DFT results

| formula | symmetry | system | theory | wave-like tunneling fraction of κL at 300 K from the Boltzmann transport equation with a machine learning potential [%] | Γ_4ph/Γ_total of heat-carrying modes (300 K, BTE, ML potential) [%] | Λ at κ_cum/κL = 0.5 (MLP-based phonon BTE, 300 K) [nm] | lattice contribution to the a-axis thermal conductivity at 300 K (MLFF + BTE) [W/(m·K)] | lattice thermal conductivity κb at 300 K from BTE calculations with an ML potential [W/(m·K)] | c-axis lattice thermal conductivity at 300 K from the Boltzmann transport equation with a machine-learned potential [W/(m·K)] |
|---|---|---|---|---|---|---|---|---|---|
| beta-beryllium nitride | - | temperature: 300 | Boltzmann equation in PET-MAD, on a structure that the potential relaxed and DFT didn't | 5.00 | 6.0 | 14.0 | 19.28 | 19.28 | 20.46 |
| CaB₂C₂ | I4/mcm | temperature: 300 | Boltzmann equation in PET-MAD, on a structure that the potential relaxed and DFT didn't | 1.65 | 8.1 | 22.9 | 37.34 | 37.34 | 14.62 |